Computed values

| formula | case | method | remark | ⁶⁷Zn quadrupolar coupling constant C_Q [MHz] | ηQ |
|---|---|---|---|---|---|
| low-density amorphous InGaZnO4 (4.75 g/cm³) | Zn atom (bonded to 4 O at 1.85 to 2.05 Å), defect-free, melt-quenched sample 8 | r²SCAN | such values missed their lab check; a learned potential made the glass | 31.4 | 0.44 |